Computed values

BaCa$_{2}$Bi$_{2}$ in Cmc2$_{1}$ | LDA | calculated E$_{gap}$ 0.00 eV
ordered Sn$_{0.5}$Ge$_{0.5}$Te, freestanding sheet | PET-MAD-S 1.6 (machine-learned potential) (remark: doubtful: it relaxed to a cell whose proportions differ from the given one's by over 8%; without LO-TO splitting) | highest Γ-point phonon frequency 184 1/cm
LiCd in Pm-3m | r2SCAN (remark: without LO-TO splitting) | highest Γ-point phonon frequency 308 1/cm
Pd$_{5}$Pb$_{3}$ in Pbam | PET-OMat-S (machine-learned potential) | volume per atom 19.5 A^3/atom
Cs$_{2}$LaTa$_{2}$O$_{8}$ in P4/mmm | MACE-MPA-0 (machine-learned potential) | elastic stiffness constant C$_{11}$ 167.6 GPa | elastic stiffness constant C$_{12}$ 2.68 GPa | elastic stiffness constant C$_{13}$ 28.99 GPa | elastic stiffness constant C$_{33}$ 69.87 GPa | elastic stiffness constant C$_{44}$ -9.53 GPa
SrHfCu$_{8}$Ge$_{2}$ in Cmmm | PET-OMAD-S (machine-learned potential) | B$_{0}$ 117 GPa
MnSe2 in Pa-3, +3% biaxial strain in the (001) plane | HSE03 (remark: not the ground state) | highest spin moment of any atom 1.167 Bohr magnetons [experimental value: unstrained MnSe2 (pyrite, Pa-3): ordered moment = 5 μB (for Mn)]
2H-gallium phosphide, (0001) plane strained biaxially by -1.5%, remaining dimensions unchanged | TASK | directional harmonic mean hole mass ⟨1/m$_{h}$*⟩⁻¹ 0.306 mₑ [experimental value: unstrained GaP (phase not stated): hole mass = 0.6 m_e (4 K)]